Within LAK, an O vacancy in a stack of amorphous HfO2 between TaN(001) electrodes with 4.8 more O per nm² (5.7 Å from the electrode's outer plane at interface 1, in the amorphous HfO2, at a site bonded to 3 Hf, 8.0×10¹³ per cm²) (remark: one site in one model; only metastable here; another charge is nearly as low; unstable Bader basins) is found to have an electrons donated by the defect to the electrode (Bader) of -0.02.
N on O's site in a stack of amorphous HfO2 between TiN(111) electrodes with 5.2 more O per nm² (distance to the outermost electrode plane 1.3 Å, interface 1, neighbours: 1 Hf, 3 Ti, sheet density 8.6×10¹³ cm⁻²) was studied in LAK (remark: one site in one model; unstable Bader basins), where its electrons donated by the defect to the electrode (Bader) equals -0.34 and its net Bader charge of the N atom equals -1.84 e.